DFT results

- amorphous HfO2 with 6.7 OH per nm², tris(acetylacetonato)ruthenium adsorbed, 2.39 nm² cell: transition-state theory on rev-vdW-DF2//r2SCAN+rVV10 (remark: not checked against measurements; one patch of a glass that a learned potential made) Arrhenius activation energy for molecular desorption (250 °C) 1.09 eV, common logarithm of k_des in s⁻¹ for the molecularly adsorbed species leaving intact at 150 °C 7.9, common logarithm of k_des in s⁻¹ for the molecularly adsorbed species leaving intact at 250 °C 10.4, common logarithm of k_des in s⁻¹ for the molecularly adsorbed species leaving intact at 350 °C 12.1
- bare Ru(0001) surface, H2O adsorbed on a full inhibitor layer of isopropanol (bound by iPrOH → C3H7O* + ½ H2; 3.8 per nm²), 1.57 nm² of surface per supercell: transition-state theory on optB88-vdW//r2SCAN+rVV10 (remark: r2SCAN+rVV10 missed its lab check on layers' densities and losses; includes a rearrangement of the surface) Arrhenius activation energy for molecular desorption (250 °C) 0.47 eV, common logarithm of k_des in s⁻¹ for the molecularly adsorbed species leaving intact at 150 °C 11.3, common logarithm of k_des in s⁻¹ for the molecularly adsorbed species leaving intact at 250 °C 12.4, common logarithm of k_des in s⁻¹ for the molecularly adsorbed species leaving intact at 350 °C 13.1
- α-cristobalite SiO2(101) with 4.9 NH2 per nm², Mo(CO)6 adsorbed, 1.63 nm² cell: transition-state theory on ωB97M-V//r2SCAN+rVV10 (remark: not checked against measurements; the slab has a lower form; the surface is metastable, as it has a lower form) Arrhenius activation energy for molecular desorption (250 °C) 0.42 eV, common logarithm of k_des in s⁻¹ for the molecularly adsorbed species leaving intact at 150 °C 11.6, common logarithm of k_des in s⁻¹ for the molecularly adsorbed species leaving intact at 250 °C 12.6
- bare W(110) surface, (cyclopentadienyl)tris(dimethylamido)hafnium adsorbed on a full inhibitor layer of benzenethiol (bound by PhSH → C6H5S* + ½ H2; 2.0 per nm²), less one molecule per cell,, 1.48 nm² of surface per supercell: transition-state theory on rev-vdW-DF2//r2SCAN+rVV10 (remark: not checked against measurements; with estimated vibrations) Arrhenius activation energy for molecular desorption (250 °C) 2.08 eV, common logarithm of k_des in s⁻¹ for the molecularly adsorbed species leaving intact at 150 °C -0.8, common logarithm of k_des in s⁻¹ for the molecularly adsorbed species leaving intact at 250 °C 3.9, common logarithm of k_des in s⁻¹ for the molecularly adsorbed species leaving intact at 350 °C 7.1